adsorbed Al(C₂H₅)Cl₂ on Al-terminated NiAl(100) was studied in RPBE//rev-vdW-DF2 (remark: the same calculation in rev-vdW-DF2 missed its lab check on binding energies), where its harmonic free energy of adsorption at 10 Pa and 200 °C equals -0.34 eV, its harmonic free energy of adsorption at 10 Pa and 300 °C equals -0.07 eV and its harmonic free energy of adsorption at 10 Pa and 400 °C equals 0.20 eV.
Within RPBE//rev-vdW-DF2, ZrCl₄ on Al-terminated ZrAl₃(110) with the ZrAl₃-type (D0₂₃) structure (remark: the same calculation in rev-vdW-DF2 missed its lab check on binding energies) is found to have a harmonic free energy of adsorption at 10 Pa and 200 °C of 0.26 eV, a harmonic free energy of adsorption at 10 Pa and 300 °C of 0.53 eV and a harmonic free energy of adsorption at 10 Pa and 400 °C of 0.80 eV.